Computed values

| compound | symmetry | theory | result |
|---|---|---|---|
| half-Heusler titanium nickel tin | F-43m, no. 216 | r²SCAN | electron occupation of the 5p subshell per tin atom 3.2; occupied Sn 5p band center relative to the valence band maximum -2.66 eV |
| hexagonal LaZnGe | P6_3/mmc, no. 194 | r²SCAN | electron occupation of the 5d subshell per lanthanum atom 2.3; occupied La 5d band center relative to the Fermi level -2.11 eV; electron occupation of the 4f subshell per lanthanum atom 0.1; occupied La 4f band center relative to the Fermi level -1.73 eV; electron occupation of the 3d subshell per zinc atom 9.9; occupied Zn 3d band center relative to the Fermi level -7.49 eV |
| K3NpF6 | P21/c | r2SCAN+U | electron occupation of the 3p subshell per potassium atom 6.0; occupied K 3p band center relative to the valence band maximum -14.36 eV; electron occupation of the 6d subshell per neptunium atom 0.9; occupied Np 6d band center relative to the valence band maximum -6.17 eV; electron occupation of the 5f subshell per neptunium atom 4.2; occupied Np 5f band center relative to the valence band maximum -0.25 eV |
| monoclinic TlIn2PuCl6 | P2_1/c, no. 14 | r2SCAN+U | electron occupation of the 6d subshell per plutonium atom 1.8; electron occupation of the 5f subshell per plutonium atom 5.2; occupied Pu 5f band center relative to the valence band maximum -0.65 eV; electron occupation of the 3p subshell per chlorine atom 5.4; occupied Cl 3p band center relative to the valence band maximum -2.87 eV |
| orthorhombic Pd2Cu2Ag3 | Cmmm, no. 65 | r²SCAN | electron occupation of the 4d subshell per palladium atom 9.5; occupied Pd 4d band center relative to the Fermi level -2.40 eV; electron occupation of the 3d subshell per copper atom 9.8; occupied Cu 3d band center relative to the Fermi level -2.33 eV; electron occupation of the 4d subshell per silver atom 9.9; occupied Ag 4d band center relative to the Fermi level -4.72 eV |
| monoclinic SrSb5 | C2/m, no. 12 | r2SCAN+rVV10 | electron occupation of the 5s subshell per antimony atom 1.8; occupied Sb 5s band center relative to the Fermi level -9.33 eV; electron occupation of the 5p subshell per antimony atom 3.4; occupied Sb 5p band center relative to the Fermi level -3.10 eV |
| monoclinic C12H14AgN7O3 | C2/c, no. 15 | r2SCAN+rVV10 | electron occupation of the 2p subshell per nitrogen atom 3.1; occupied N 2p band center relative to the valence band maximum -5.23 eV; electron occupation of the 1s subshell per hydrogen atom 0.7; occupied H 1s band center relative to the valence band maximum -6.20 eV |
| Ba3Sr3ZnIn2 | P-62m | r²SCAN | electron occupation of the 5p subshell per indium atom 3.3; occupied In 5p band center relative to the Fermi level -0.85 eV |
| tetragonal SrYPd2 | P4/mmm, no. 123 | r²SCAN | electron occupation of the 4d subshell per yttrium atom 2.0; occupied Y 4d band center relative to the Fermi level -2.51 eV; electron occupation of the 4d subshell per palladium atom 9.5; occupied Pd 4d band center relative to the Fermi level -3.10 eV |
| KScGeCl6 | P-31c | r2SCAN+rVV10 | electron occupation of the 3p subshell per chlorine atom 5.5; occupied Cl 3p band center relative to the valence band maximum -2.37 eV |
| Sc5AgGa2 | I4/mcm | r²SCAN | electron occupation of the 4p subshell per gallium atom 2.8; occupied Ga 4p band center relative to the Fermi level -2.09 eV |
| rhombohedral Rb4Ce3US8 | R-3m, no. 166 | r2SCAN+rVV10 | electron occupation of the 5f subshell per uranium atom 3.2; occupied U 5f band center relative to the valence band maximum -0.18 eV; electron occupation of the 3p subshell per sulfur atom 4.8; occupied S 3p band center relative to the valence band maximum -3.51 eV |